Formula	Symmetry	Case	Method	Remark	Result
gas-phase oxygen transfer Rh(C2H4)2(acac) + N2O → RhO(C2H4)2(acac) + N2	-	acac: acetylacetonate	ωB97M-V//ωB97X-D3(BJ)	this method missed its lab check on activation energies; spin-contaminated; a far lower saddle may exist	ΔH‡(298 K) relative to separated reactants on the singlet surface 168.7 kJ mol⁻¹
amorphous mixed oxide of indium, gallium and zinc in the atomic proportions 10:1:1	-	In atom (neighbours O at 2.12, 2.17, 2.18, 2.21 and 2.39 Å; H at 1.82 Å; nearest metal Ga at 3.15 Å; 1.82 Å from the defect) at an O vacancy with one H 2.6 Å away (charge -1; as H on metal; the missing O was bonded to 3 In; the metals nearest to the vacant site are In at 1.9 Å, In at 2.2 Å, In at 2.3 Å, In at 2.9 Å and Zn at 3.2 Å)	HSE06 on r2SCAN geometries	such values missed their lab check, which had only other elements; a learned potential made the glass; it may ionize in a larger cell; metals trap two of the electrons, and in HSE06 such forms are almost never as stable as charge +1	C_Q (e²qQ/h) of ¹¹⁵In -180 MHz; asymmetry η_Q of the quadrupole coupling tensor 0.89
first intermediate, Si-N hydrolysis of SiF3-NHSiH3 (silicon nitride cluster) by H₂O, aq.	-	1 further explicit water, in pure water, associative path; at this point: adduct	ωB97M-V/SMD//B3LYP-D4	-	Wiberg bond index of the Si–N bond to the leaving group 0.81; IAO-derived charge of the silicon center 1.99 e; net atomic charge of the leaving N from IAO population analysis -1.20 e; WBI of the newly formed Si–O bond 0.39
silicon loss from adsorbed SiCH3 (SiCH3* → CH3* + Si*) on the Co/Si-terminated CoSi2(110) slab	-	-	rev-vdW-DF2	-	TS C···Si distance (bond cleavage) 2.80 Å; ν‡ (magnitude of the imaginary frequency, fixed slab) 49 1/cm; transition-state net Bader charge of the adsorbate -0.03 e; zero-point vibrational energy correction to the forward reaction barrier -0.04 eV
In2O3 with an amorphous structure	-	O atom (bonded to 4 In; 3.61 Å from the defect) at interstitial H (charge +1; as a hydroxyl; nearest metals In at 2.4 Å, In at 2.7 Å, In at 2.8 Å, In at 2.9 Å and In at 3.7 Å)	r2SCAN	not checked against measurements; a learned potential made the glass; without the cell's charged background, about 0.2 eV higher per unit of positive charge; with the core hole its sign may differ	initial-state contribution to the O 1s binding energy shift from the average over O atoms in the defect-free film 0.60 eV; O 1s BE shift (initial state only, same atom, defective minus pristine) 0.10 eV
reaction Zr(cyclo[CCHCHCHCH])Cl3* → ZrCl3* + cyclo[CCHCHCHCH]* on Si-terminated ZrSi2(021) (axes c < a < b)	-	-	optB88-vdW//rev-vdW-DF2	the same calculation in rev-vdW-DF2 missed its lab check; close to its periodic image, so may depend on the cell's size; DFT didn't follow the whole path	activation barrier relative to the adsorbed reactant 0.86 eV
bare θ-TaN(0001), ending in Ta	-	C atom (in C2H6N; bonded to 3 H and N, and to Ta of the surface; one of 2 alike) of reacted SiMe2(NMe2)2 (split into C4H12NSi (on Ta) and C2H6N (on Ta)), surface coverage 1.12 nm⁻²	r2SCAN+rVV10	the surface is metastable, as it has a lower form; other products may be lower	shortest C–H bond length 1.09 Å; longest C–H bond length 1.14 Å; bonded C–N distance 1.48 Å; r(C_ads–Ta_surf) 2.51 Å; height h above the top non-H atom of the adsorbate-free slab 2.5 Å
CdF2(111) facet	-	reaction Cd(OCH3)2* → Cd vacancy + Cd(OCH3)2(g) at a top Cd atom (originally bonded to 7 F), surface unit cell of 1.50 nm²	r2SCAN+rVV10	not checked against measurements; a state may be metastable	ΔE_des of the etch product 4.98 eV
baddeleyite-type hafnia	-	F_{O}–Mg_{Hf}, charge 0, spin 1/2, on the O site with 3 Hf at a mean 2.08 Å, about C1 symmetry, nucleus: O with 3 Hf at 2.04 to 2.18 Å, 2.64 Å from the atom with the most spin	DD-PBE0 on HSE06 geometries	this charge is never the stable one; the sign means little, as η is near 1	e²qQ/h for ¹⁷O 1.47 MHz
hexagonal Os (osmium)	P6_3/mmc, No. 194	point defect Be_{Os}	RPBE on r2SCAN geometries	not checked against measurements	E_sol(Be) vs. bulk Be 0.90 eV
pristine GaN (10-10) facet	-	Si atom (bonded to 3 Cl and Si) of intact adsorbed Si2Cl6, surface coverage 1.01 nm⁻²	PBEsol ΔSCF on r2SCAN+rVV10 geometries	not checked against measurements; partly dissociated, with a bond stretched by over 18%; at best metastable, as a reacted form is lower	Si 2p3/2 BE shift (reference: Si attached to Si and 3 Cl in Si2Cl6 vapor) -1.47 eV
adsorbate-free Mo (110) facet	-	surface Mo atom (bonded to 10 Mo, and to 2 C and Hf of the adsorbate; 0.3 Å above the adsorbate-free surface's top heavy atom) beside intact adsorbed HfCp(NMe2)3, surface coverage 0.89 nm⁻²	RPBE ΔSCF on r2SCAN+rVV10 geometries	its lab check passed, but had no case like this; partly dissociated, with a bond stretched by over 18%	Mo 3d5/2 core-level binding energy relative to E_F (calibrated against one experimental peak) 228.01 eV; Mo 3d5/2 core-level shift with respect to the substrate line 0.11 eV
bare Pd(111)	-	surface Pd atom (bonded to 9 Pd, and to O of the adsorbate; level with the adsorbate-free surface's top heavy atom; one of 6 alike) beside reacted O3 (split into O2 (on Pd) and O (on Pd)), coverage 0.95 per nm²	r2SCAN+rVV10	other products may be lower	smallest bonded Pd–Pd distance 2.70 Å; longest Pd–Pd bond 2.86 Å; length of the Pd-O bond to the adsorbed species 1.98 Å
Cu(100), with half a layer of Cl in fourfold hollows (c(2×2))	-	recoil ejection of CuCl from the surface, kick along the outward normal to the group CuCl as a whole with ligands that it shared with its neighbours, which has 8 Cu-Cu, 1 Cu-Cl and 3 Cl-Cu bonds to the surface and whose Cu lies 1.66 Å below the highest atom, 1.01 nm² cell at 0 K, one trajectory after a recoil of 6.222 eV	r2SCAN molecular dynamics	-	outward z-displacement of CuCl at time 15.7 fs 0.53 Å; outward z-displacement of CuCl at time 32.33 fs 1.05 Å; outward z-displacement of CuCl at time 49.31 fs 1.52 Å; outward z-displacement of CuCl at time 70.59 fs 2.07 Å; outward z-displacement of CuCl at time 88.41 fs 2.51 Å; outward z-displacement of CuCl at time 111.53 fs 3.04 Å
cubic diamond (carbon)	-	Mg_{C}–Si_{C}, most stable configuration of each charge state	r2SCAN	-	minimum principal component of the elastic dipole tensor, charge state +1, Fermi level at the valence band maximum (positive for expansion) 14.2 eV; middle of the three eigenvalues of the elastic dipole P, charge state q = +1, Fermi level pinned at the VBM, P > 0 for expansion 58.2 eV; maximum eigenvalue of the elastic dipole tensor P_ij for q = +1 and E_F = E_VBM (positive = expansive) 62.5 eV
amorphous mixed oxide of indium, gallium and zinc in the atomic proportions 2:1:3	-	O atom (bonded to 1 In, 1 Ga and 2 Zn; 2.82 Å from the defect) at an O vacancy holding one H (charge -1; as H on metal; the missing O was bonded to 2 In and 1 Ga; nearest metals Ga at 2.0 Å, In at 2.4 Å, In at 2.4 Å, Zn at 3.1 Å and Ga at 3.1 Å)	r2SCAN	not checked against measurements; a learned potential made the glass; it may ionize in a larger cell; metals trap two of the electrons, and in HSE06 such forms are almost never as stable as charge +1; includes a lasting rearrangement of the glass; without the cell's charged background, about 0.2 eV higher per unit of positive charge; with the core hole its sign may differ	initial-state contribution to the O 1s binding energy shift from the average over O atoms in the defect-free film -0.50 eV; O 1s BE shift (initial state only, same atom, defective minus pristine) 0.11 eV